DFT results

With r2SCAN, we obtain for monoclinic K3Ca2TaO6(001) (space group #12) a specific surface energy of 0.8 J m⁻².